Calculated properties

Ti2Ag in No. 139
functional: LDA
electronic DOS in a window of about ±0.4 eV centered on the Fermi energy: 0.831 states/eV per atom

Au4Al in No. 198
functional: r²SCAN+SOC
electronic DOS in a window of about ±0.4 eV centered on the Fermi energy: 0.255 states/eV per atom